DFT results

formula; space group; method; D(E) averaged from about 0.2 eV below to about 0.2 eV above EF [states/eV per atom]; average band velocity magnitude at EF [10⁵ m/s]
Ti3W; Amm2; WC; 1.592; 2.354